Calculated properties

- Co4O8Zn [C2/m]: r²SCAN+U mean Bader charge (Zn) 1.43 e, mean Bader charge (Co) 1.59 e, mean Bader charge (O) -0.97 e
- O6SbSr2Y [Fm-3m]: r2SCAN meta-GGA electrons per atom (filled shells, O 2p) 5.1, band centre from the valence band top (filled shells, O 2p) -1.84 eV
- bismuth zinc oxyborate [Pba2]: r2SCAN meta-GGA shear modulus 49.1 GPa, Young's modulus 127 GPa, Poisson ratio 0.29, density 7.01 g/cm³, hydrostatic bulk modulus 102 GPa, universal anisotropy index 0.29 [experiment: density = 7.036 g/cm³ (orthorhombic, single crystal)]
- Y6ScIn2 [C2/m]: r2SCAN meta-GGA (remark: metallic, and in good metals electrons carry most of the heat) bulk over shear modulus 1.78, longitudinal sound speed 4.17 km/s, transverse sound speed 2.36 km/s, mean sound speed 2.63 km/s, Debye temperature 253 K, minimum lattice thermal conductivity 0.52 W/(m K)
- I4Li2Sr [C2/m]: r²SCAN+rVV10 mean Bader charge (Li) 0.90 e, mean Bader charge (Sr) 1.55 e, mean Bader charge (I) -0.84 e
- Fe2Si3 [Pbcn]: r2SCAN meta-GGA net moment 0.00 μB per atom
- Cu2NiTeO6 [I212121]: r²SCAN+U energy of formation -1.05 eV per atom
- bismuth sulphate [C2/c]: r2SCAN meta-GGA mean Bader basin volume (Bi) 17.1 Å³, mean Bader basin volume (S) 3.6 Å³, mean Bader basin volume (O) 16.5 Å³